Computed values

We ran r²SCAN+rVV10 with HSE06 band edges on the SrCuAs(11-20)/hexagonal BN(0001) interface, coincidence cell 2 and found that its valence band lineup (SrCuAs measured from BN) is 3.82 eV and its conduction band lineup (SrCuAs measured from BN) is -1.17 eV.
We ran HSE06 with r²SCAN's spin-orbit shift on SrFI on HfS2 and found that its calculated energy gap of HfS<sub>2</sub> is 2.01 eV and its calculated energy gap of SrFI is 5.42 eV.